1. GaF3(01-12) at its sixfold site, reaction Ga* + F* + Sn(acac)2(g) → Ga(acac)* + SnF(acac)(g) at a top Ga atom (originally bonded to 6 F), 2.01 nm² cell: ωB97M-V//r2SCAN+rVV10 (remark: not checked against measurements) reaction energy of the ligand's uptake -1.47 eV
2. Gd-doped polar orthorhombic ZrO2 (Pca2₁) with Gd on 6.25% of cation sites and charge-compensating vacancies on 1.56% of O sites, (001) film at -1% biaxial strain, one quasi-random Zr30Gd2O63 cell, single domain, axis 1 the long one and 3 along the polarization as counted from fluorite: r²SCAN (remark: not checked against measurements; functionals disagree widely) piezoelectric constant d33,f of a clamped film (along its normal) -1.64 pm/V
3. the reaction RhO* → Rh* + O* on Rh(111): harmonic transition-state theory on RPBE//rev-vdW-DF2 log10 of the forward rate constant in s⁻¹ (200 °C) 11.6, log10 of the forward rate constant in s⁻¹ (300 °C) 11.8, log10 of the forward rate constant in s⁻¹ (400 °C) 12.0, log10 of the backward rate constant in s⁻¹ (300 °C, per site at unit coverages) 9.4
4. cubic scandium oxide in Ia-3, #206, chlorine atom occupying an oxygen lattice site (Cl_{O}): r2SCAN with HSE06 band edges (remark: such peaks were too low in GaN; this method missed its lab check on levels) emission peak if radiative (hole capture at charge 0) 3.78 eV
5. interstitial oxygen in an m-HfO2(010) stack contacted on both sides by W(110) electrodes, 2.5 Å inside the electrode from interface 1, 9.4×10¹³ per cm²: LAK (remark: one site in one model; not checked against measurements) formation energy at the electrode's Fermi level (against O2 molecules) 0.80 eV
6. the Al vacancy on Y-terminated C15 Al2Y(100), ideal cut, lowest-energy termination: GGA-PBEsol (remark: the same calculation in r2SCAN missed its lab check on pure metals' adatoms; its lowest form is Y vacancy plus Y on Al's site; this ideal face wouldn't be stable in equilibrium) migration barrier (along the faster of two perpendicular surface axes) 1.22 eV, activation energy of diffusion, formation plus migration (along the faster of two perpendicular surface axes, stoichiometric crystal at 300 °C) 1.62 eV, migration barrier counted from the lowest metastable state on its path (along the faster of two perpendicular surface axes) 0.75 eV, migration barrier (along the slower of two perpendicular surface axes) 2.26 eV, activation energy of diffusion, formation plus migration (along the slower of two perpendicular surface axes, stoichiometric crystal at 300 °C) 2.67 eV, migration barrier counted from the lowest metastable state on its path (along the slower of two perpendicular surface axes) 1.79 eV
7. clean W(110), N atom (in N2; bonded to N, and to 3 W of the surface; one of 2 alike) of reacted N2O (split into N2 (on W) and O (on W)), coverage 0.88 per nm²: r2SCAN ΔSCF on r2SCAN+rVV10 geometries (remark: its lab check passed, but had no case like this; other products may be lower) core-level N 1s binding energy (from the Fermi level, calibrated to one measured line) 398.43 eV
8. interstitial molecular O2 in amorphous indium zinc oxide (In:Zn = 1:2), at a site beside a void where it rests at charge 0 as a triplet O2 molecule, with O bonded to In at 2.62 Å, and O bonded to no metal, Fermi level at the conduction band minimum, against O2 gas: HISS (remark: a learned potential made the glass; not checked against measurements, and a related check on crystals missed; without dispersion; one site in one model) formation energy (charge 0) 0.77 eV, formation energy (charge -1) -0.39 eV, formation energy (charge -2) -1.15 eV
9. gaseous InMe3(CO), name: carbonyltrimethylindium: ωB97M-V//ωB97X-D3(BJ) (remark: not checked against measurements) vertical ionization energy 8.90 eV, adiabatic ionization energy 7.90 eV, adiabatic electron affinity 0.38 eV, anion vertical detachment energy 1.35 eV
10. amorphous InGaZnO4 of low density (5.53 g/cm³), O atom (bonded to 2 In, 1 Ga and 1 Zn; to 2 In and 1 Ga without the defect; 3.43 Å from the defect) at an O vacancy holding one H (charge +1; as H on metal; the missing O was bonded to 3 Ga and 1 Zn; nearest metals Ga at 2.1 Å, Zn at 2.2 Å, Ga at 2.4 Å, Ga at 2.5 Å and Ga at 3.1 Å): HSE06 on r2SCAN geometries (remark: such values missed their lab check; a learned potential made the glass; the structure isn't a minimum in HSE06) quadrupole coupling C_Q of ¹⁷O 3.49 MHz
11. wurtzite Al0.75Sc0.25N doped with 16.7% In on the cation sites, stress-free, one quasi-random Al28Sc12In8N48 cell: r2SCAN+rVV10 (remark: this method missed its lab check) electromechanical coupling kt² 12.5 %
12. atomic I adsorbed on Al-terminated θ-CuAl2(001): rev-vdW-DF2 (remark: this method missed its lab check) adsorption energy (negative if bound) -2.84 eV, formation energy (against HI(g) and H2(g)) -1.72 eV
13. amorphous oxide with a metal composition of In:Ga:Zn = 1:1:2, O atom (bonded to 2 Ga and 1 Zn; 3.17 Å from the defect) at an O vacancy holding one H (charge -1; as H on metal; the missing O was bonded to 1 In and 2 Zn; nearest metals Zn at 1.9 Å, Zn at 2.3 Å, Zn at 2.9 Å, In at 2.9 Å and Zn at 3.3 Å): LAK on r2SCAN geometries (remark: such values missed their lab check; a learned potential made the glass; it may ionize in a larger cell; metals trap two of the electrons, and in HSE06 such forms are almost never as stable as charge +1; includes a lasting rearrangement of the glass) quadrupole coupling C_Q of ¹⁷O 4.01 MHz
14. face-centred cubic iridium (100) surface carrying one ruthenium adatom per surface cell, 118 Å² surface cell: LAK + Boltzmann transport (remark: the same calculation in r2SCAN missed its lab check) diffuseness 1 - p of electron scattering (share of drift momentum lost, 0 if specular) 0.525, added resistivity times thickness per surface of a thick film 3.94 μΩ cm nm, diffuse-scattering cross-section per defect 30.6 Å², rise in resistivity times thickness over the clean surface's, scaled to one defect per nm² 2.30 μΩ cm nm
15. amorphous oxide with a metal composition of In:Ga:Zn = 2:2:1, O atom (bonded to 2 In and 1 Ga at 1.86 to 2.12 Å), defect-free, quenched sample 1: r2SCAN with semicore states (remark: such values missed their lab check; a learned potential made the glass) quadrupole coupling C_Q of ¹⁷O 5.51 MHz
16. Zr-substituted anatase TiO2 (3 Zr on Ti sites per 8 formula units), one quasi-random cell, stress-free: r2SCAN+rVV10 (remark: this method missed its lab check; these methods wrongly put other TiO2 phases below rutile) energy relative to the rutile phase -9.7 meV per formula unit
17. dissociation of adsorbed NHN into adsorbed NH and N on Mo(111): RPBE//rev-vdW-DF2 (remark: not checked against measurements) reaction energy (each species adsorbed separately) -1.87 eV
18. amorphous Si3N4 with 4.3 F and 4.3 NH per nm², band of the Si-F stretch of F bonded to Si (the lower in wavenumber of 2 such; 4 modes per cell), 1.2 nm² cell: GGA-PBEsol (remark: one small patch, and a learned potential made the glass) mean length of the stretching bonds 1.608 Å
19. amorphous oxide with a metal composition of In:Ga:Zn = 5:1:3, O atom (bonded to 2 In, 1 Ga and 1 Zn; 2.83 Å from the defect) at interstitial H (charge -1; as a hydroxyl; nearest metals Ga at 2.4 Å, In at 2.4 Å, In at 2.7 Å, Ga at 2.9 Å and In at 2.9 Å): r²SCAN (remark: not checked against measurements; a learned potential made the glass; the structure isn't a minimum in HSE06; metals trap two of the electrons, and in HSE06 such forms are almost never as stable as charge +1; includes a lasting rearrangement of the glass; without the cell's charged background, about 0.2 eV higher per unit of positive charge; with the core hole its sign may differ) initial-state O 1s binding-energy shift (relative to its element's mean in the defect-free film) 0.16 eV, initial-state O 1s binding-energy shift (relative to the same atom without the defect) -0.02 eV
20. wurtzite GaN doped with 41.7% Er on the cation sites, stress-free, one quasi-random Ga28Er20N48 cell, uniform polarization reversal through the layered hexagonal structure: LDA (remark: not checked against measurements) switching barrier 170.6 meV per formula unit, energy of the reversed state relative to the start, with the dopants left in place -7.6 meV per formula unit, spontaneous polarization (half the charge switched along c) 104.5 μC/cm²
21. clean a-HfO2, etch step *Hf + *OH + HCl(g) → *Hf-Cl + H2O(g) (HCl turning OH into H2O; once the site has reacted with 1 HCl), 1.19 nm² cell: ωB97M-V//r2SCAN+rVV10 (remark: not checked against measurements; a barrierless path may exist; one patch of a glass that a learned potential made) activation barrier (from the adsorbed state) 0.65 eV, transition-state energy (relative to the separated reactants) 0.15 eV, reverse barrier (from the adsorbed products) 0.25 eV, overall barrier (largest rise from any state to a later one, desorption included) 0.66 eV
22. GaAs(001)-β2(2×4), clean, reaction H2S(g) → SH* + H* (dissociative adsorption) at the two atoms of one dimer (bare As and bare As), the dimer is a top one, 2.55 nm² cell: transition-state theory on r2SCAN+rVV10 (remark: this method missed its lab check on barriers; the saddle may be that of another motion) log10 of the rate of crossing the barrier in s⁻¹ (from the gas at 1 Torr, per free site, 400 °C) -2.5, log10 of the rate of crossing the barrier in s⁻¹ (from the gas at 1 Torr, per free site, 550 °C) -1.6, log10 of the rate of crossing the barrier in s⁻¹ (from the gas at 1 Torr, per free site, 700 °C) -1.0, log10 of the rate constant of crossing the barrier in s⁻¹ (from an intermediate, 400 °C) 0.3, log10 of the rate constant of crossing the barrier in s⁻¹ (from an intermediate, 550 °C) 2.5, log10 of the rate constant of crossing the barrier in s⁻¹ (from an intermediate, 700 °C) 4.0
23. YAl3N4 in Cm, P on Y's site, an ordered alloy, with the pure elements as reservoirs: r2SCAN with HSE06 band edges (remark: not checked against measurements) formation energy with Fermi level in mid gap 0.13 eV, most stable charge with Fermi level in mid gap 2 e
24. amorphous SiO2 with 4.1 Si-CH3 groups/nm², surface C atom (bonded to 4 H; 2.3 Å below the adsorbate-free surface's top heavy atom) beside reacted atomic H (turned into CH4 (with CH3 from the slab, with no bond to the surface)), coverage 0.69 per nm²: r2SCAN on r2SCAN+rVV10 geometries (remark: one small patch, and a learned potential made the glass; other products may be lower) Bader charge of C (ground state) -0.05 e, Bader charge of C (with the core hole, counting its charge) -1.13 e